DFT results

α-Al2O3 (R-3c), (F(O) + Va(Al)) complex, 0 charge state, S = 1, near-C1 symmetry by DD-PBE0 on HSE06 geometries -> net unpaired spin on all aluminum atoms combined -0.03 electrons, net unpaired spin on all fluorine atoms combined 0.00 electrons, net unpaired spin on all oxygen atoms combined 2.03 electrons
wurtzite AlN (P63mc), Cl(N), -1 charge state, S = 1/2, symmetry close to Cs by r²SCAN on HSE06 geometries -> net unpaired spin on all aluminum atoms combined 0.66 electrons, net unpaired spin on all chlorine atoms combined 0.07 electrons, net unpaired spin on all nitrogen atoms combined 0.27 electrons